Calculated properties

[HSE06] N on O's site with added H near the interface of amorphous SiO2 on β-Ga2O3(-201), 3.1 Å into the β-Ga2O3 from interface 1 (remark: one site in one model; a metastable level; the passivant doesn't stay bonded at the defect; this method missed its lab check): defect transition energy (+2/+1) measured upward from the top of the β-Ga₂O₃ valence band = 1.18 eV, defect transition energy (+1/0) measured upward from the top of the β-Ga₂O₃ valence band = 1.07 eV